r2SCAN predicts that CaCuZn3 (space group Cmcm) has a formation enthalpy of -0.20 eV atom⁻¹.
r2SCAN gives Na3PaO4 (space group Cmmm) a formation enthalpy of -2.71 eV atom⁻¹.
r²SCAN+rVV10 gives Cs3Tl2NpBr9 (space group P-3m1) a formation enthalpy of -1.61 eV atom⁻¹.
r2SCAN predicts that ScTaCoRu (space group F-43m) has a formation enthalpy of -0.42 eV atom⁻¹.
r²SCAN+rVV10 predicts that MgZrSe3 (space group P21/m) has a formation enthalpy of -1.48 eV atom⁻¹.
r2SCAN predicts that V5Cr (space group Cmmm) has a formation enthalpy of 0.02 eV atom⁻¹.
r2SCAN predicts that HfZrMoPd (space group P4mm) has a formation enthalpy of -0.43 eV atom⁻¹.
r2SCAN gives FrCm(SeO4)2 (space group P-3) a formation enthalpy of -1.61 eV atom⁻¹.
r²SCAN+rVV10 gives In6Te7 (space group P2_1/m) a formation enthalpy of -0.38 eV atom⁻¹.
r²SCAN+rVV10 gives MgMnTe4 (space group P2_1/c) a formation enthalpy of -0.56 eV atom⁻¹.
r²SCAN+rVV10 gives C12H14N4S2 (space group P-1) a formation enthalpy of -0.01 eV atom⁻¹.
r²SCAN+rVV10 gives LiSH·H2O (space group C2/m) a formation enthalpy of -0.98 eV atom⁻¹.
r2SCAN predicts that zeolite Li-ABW (LiAlSiO4·H2O) has a formation enthalpy of -2.44 eV atom⁻¹.
r2SCAN gives Gd3Al4CmO12 (space group Pm) a formation enthalpy of -3.55 eV atom⁻¹.
r²SCAN+rVV10 gives YAgSnCl6 (space group P-31c) a formation enthalpy of -1.72 eV atom⁻¹.
r2SCAN predicts that Np2ClF5 (space group Immm) has a formation enthalpy of -3.90 eV atom⁻¹.
r2SCAN predicts that PtRh2Te2 (space group Ibam) has a formation enthalpy of -0.26 eV atom⁻¹.
r2SCAN predicts that La4Ni2Ag3 (space group P2/m) has a formation enthalpy of -0.29 eV atom⁻¹.
r²SCAN+rVV10 gives CaB2N2H10 (space group C2) a formation enthalpy of -0.50 eV atom⁻¹.
r²SCAN+U+rVV10 predicts that RbBiCrI6 (space group C2) has a formation enthalpy of -0.76 eV atom⁻¹.
r2SCAN gives ordered YIn0.25Ga0.75 (space group Pmm2) a formation enthalpy of -0.71 eV atom⁻¹.
r²SCAN+rVV10 predicts that In5Se5Br (space group Pmn21) has a formation enthalpy of -0.69 eV atom⁻¹.
r²SCAN+rVV10 gives Na2TlPbCl6 (space group R3) a formation enthalpy of -1.53 eV atom⁻¹.
r²SCAN+rVV10 gives Cu2PuCl8 (space group P-1) a formation enthalpy of -1.35 eV atom⁻¹.